{"compound": "Si3As4", "space_group": "C2/m", "method": "DFT (r2SCAN)", "bulk elastic modulus [GPa]": 17}
{"compound": "Lu2BiGa3Mo2O12", "space_group": "I4_1/acd, No. 142", "method": "r2SCAN+U", "average volume per atom [Å³ per atom]": 12.3}
{"compound": "CsMo3O9", "space_group": "P6/mmm, No. 191", "method": "r2SCAN+rVV10", "bulk elastic modulus [GPa]": 183}
{"compound": "VO(OH)", "space_group": "Cmc2_1, No. 36", "system": "(010)-oriented surface", "method": "r2SCAN+rVV10", "surface energy [J/m²]": 0.48}
{"compound": "GeSiTe", "space_group": "Cmcm, No. 63", "method": "r2SCAN+D4", "density [g cm⁻³]": 4.69, "energy relative to the most stable decomposition products [meV atom⁻¹]": 54, "DOS at the Fermi level [per eV per atom]": 0.05}
{"compound": "MgZn4S5", "space_group": "Imm2, No. 44", "method": "r2SCAN+rVV10", "largest principal value of the r2SCAN BTE lattice thermal conductivity tensor at 300 K [W/(m K)]": 20.84}
{"compound": "ScZr3N3", "space_group": "Cm", "method": "DFT-PBEsol", "average volume per atom [Å³ per atom]": 13.4}
{"compound": "Ba2MnTaO6", "space_group": "I4/mmm, No. 139", "method": "r2SCAN+U", "average volume per atom [Å³ per atom]": 13.5}